Calculated properties

PET-MAD-S 1.6 (machine-learned potential) run on Ti4AgAl5 in P4/mmm finished: elastic tensor component C44 = 78.30 GPa, isotropic Poisson ratio (VRH) = 0.272, longitudinal sound velocity vl (polycrystalline) = 6.409 km/s, polycrystalline transverse sound velocity = 3.586 km/s, θD from the mean sound velocity = 470.5 K
EAM (force field) run on Al2CuPtTi2 in No. 187 finished: elastic tensor component C44 = 8.67 GPa, isotropic Poisson ratio (VRH) = 0.403, longitudinal sound velocity vl (polycrystalline) = 4.124 km/s, polycrystalline transverse sound velocity = 1.662 km/s, θD from the mean sound velocity = 222.6 K
rev-vdW-DF2 run on Ge3SSe5 in No. 157 finished: elastic tensor component C44 = 8.82 GPa, max. Γ phonon freq. (computed cell) = 301.2 cm⁻¹, isotropic Poisson ratio (VRH) = 0.297
PET-OMat-S (machine-learned potential) run on PdCoCaGe2 in No. 119 finished: elastic tensor component C44 = 43.04 GPa, isotropic Poisson ratio (VRH) = 0.315, longitudinal sound velocity vl (polycrystalline) = 4.472 km/s, polycrystalline transverse sound velocity = 2.325 km/s, θD from the mean sound velocity = 295.9 K
MACE-MPA-0 (machine-learned potential) run on Sc4InAl2N7 in R-3m finished: elastic tensor component C44 = 106.7 GPa, isotropic Poisson ratio (VRH) = 0.254
PET-MAD-S 1.6 (machine-learned potential) run on Zn5Ag4Hf in No. 123 finished: elastic tensor component C44 = 64.83 GPa, isotropic Poisson ratio (VRH) = 0.367, longitudinal sound velocity vl (polycrystalline) = 3.664 km/s, polycrystalline transverse sound velocity = 1.681 km/s, θD from the mean sound velocity = 224.0 K
PET-OMat-S (machine-learned potential) run on Rh3Y2Mg in No. 164 finished: elastic tensor component C44 = 38.32 GPa, isotropic Poisson ratio (VRH) = 0.333, longitudinal sound velocity vl (polycrystalline) = 4.583 km/s, polycrystalline transverse sound velocity = 2.293 km/s, θD from the mean sound velocity = 289.1 K
SevenNet-l3i5 (machine-learned potential) run on Pt4Ag5 in I4/mmm finished: elastic tensor component C44 = 48.92 GPa, max. Γ phonon freq. (computed cell) = 155.5 cm⁻¹, isotropic Poisson ratio (VRH) = 0.408, longitudinal sound velocity vl (polycrystalline) = 3.602 km/s, polycrystalline transverse sound velocity = 1.420 km/s, θD from the mean sound velocity = 186.9 K